gallium aluminum antimonide (Ga5AlSb6) (Pmm2), Si_Al, 1/4 substitution; PET-MAD-S 1.6+D3(BJ) (machine-learned potential); substitution energy E_sub 0.95 eV
intermetallic MnAl (Pm-3m); WC; N(E) within ~0.4 eV of EF 0.973 states/eV per atom; near-EF spin polarization -74.75 %; maximum local spin moment 1.808 Bohr magnetons; vs experiment: MnAl (τ, P4/mmm): ordered moment = 1.94 μB (for Mn)
intermetallic ZrZnInAl (Pmmm), Pb_In, 1/8 substitution; r2SCAN+rVV10; substitution energy E_sub 0.99 eV
scandium zirconium oxide (Sc2Zr2O7) (C2/m), (0 1 0) face, 13.3 Å thick film; DFT-HSE06; ionization energy 7.79 eV
ZnIn2GeO6 (C2/m), Va_Zn^{0}, 40-atom supercell, elemental reference states; DFT-HSE06 (remark: doubtful: it includes the strain energy of another functional's geometry); formation energy E_f 7.14 eV
Hf3NbCN2 (I4mm), W_Hf (4-fold site), 1/15 substitution; HISS; N(E) within ~0.4 eV of EF 0.301 states/eV per atom
Ti5NbC3N3 (P3m1), Ti_Nb^{0}, 48-atom supercell, elemental reference states; DFT (LDA) (remark: doubtful: it includes the strain energy of another functional's geometry); formation energy E_f -1.08 eV
intermetallic La3Co2Sn7 (P2/m), O_i^{0}, 24 atoms per supercell; TM; N(E) within ~0.4 eV of EF 0.594 states/eV per atom
tetragonal WO3 (P4/ncc), Ti substituting for W, 1 in 8; DFT (LDA) (remark: doubtful: it includes the strain energy of another functional's geometry); substitution energy E_sub 1.46 eV
barium silver germanide (BaAg2Ge2), thin (100)-oriented layer, ≈9 Å thick, Ag → Au substitution at the outermost Ag sites; DFT-HSE06; vacuum work function 3.81 eV
NaCdSbS3 (C2/c), (1 1 0) face, 8.5 Å thick film; DFT-HSE06; average nearest-neighbor distance ⟨dNN⟩ 2.510 angstrom; vertical distance between the film's topmost and bottommost nuclei 7.737 angstrom; smallest interatomic separation 2.365 angstrom
palladium nickel platinum germanide (PdNi5PtGe4) (P3m1), Va_Ni^{0} (next to 6 Ge, 4 Ni and 1 Pt), 33-atom supercell, elemental reference states; DFT-r2SCAN; formation energy E_f 0.66 eV
intermetallic NbIr3 (P63/mmc), (10-10) face, 9.6 Å thick film; HSEsol; N(E) within ~0.2 eV of EF 0.589 states/eV per atom
lithium gallium sulfide (LiGaS2) (I-42d); SCAN+rVV10; CBM effective mass 0.37 m0
intermetallic CrCo7 (Fm-3m), Mn_Cr, 1/4 substitution; DFT-r2SCAN; substitution energy E_sub -1.16 eV
intermetallic Mo3Zn (Pm-3n), substitutional vanadium on the molybdenum site, 1/24 substitution; DFT-r2SCAN; substitution energy E_sub -0.05 eV
AgZn2MnS4 (I-42m), Al substituting for Zn, 1 in 8; PBEsol+DMFT; long-time d-shell moment in the paramagnet (maximum over sites) 4.296 Bohr magnetons; largest unscreened (instantaneous) d-shell local moment 4.374 Bohr magnetons
intermetallic MgLa2Pt3Zn4 (P-4m2), Zn_i^{0}, 30 atoms per supercell; DFT-PBEsol; N(E) within ~0.4 eV of EF 0.502 states/eV per atom
potassium gold bromide (K2AuBr4) (P4/mmm), Br_Au^{0}, 28 atoms per supercell; DFT-PBEsol; N(E) within ~0.4 eV of EF 0.314 states/eV per atom
tantalum iron boride (Ta2FeB2) (P4/mbm), Va_B^{0}, 30-atom supercell, elemental reference states; DFT-r2SCAN (remark: doubtful: it includes the strain energy of another functional's geometry); formation energy E_f 2.98 eV
InAlBSb3 (Cm); r2SCAN+D3(BJ); formation energy 0.15 eV atom⁻¹
intermetallic BaRh2Zn (R3m), (11-20) face, 4.4 Å thick film; r2SCAN+SOC; surface formation energy 1.17 J m⁻²
intermetallic Ti2VFe (P4/mmm); DFT-PBEsol; N(E) within ~0.2 eV of EF 1.174 states/eV per atom; average Fermi velocity 3.112 10⁵ m/s; GH 66.58 GPa; Hill-averaged Young's modulus 177.0 GPa; elastic constant C11 295.6 GPa; elastic constant C12 117.5 GPa
Pd3Te2Se2 (Cm); SG4; N(E) within ~0.4 eV of EF 0.511 states/eV per atom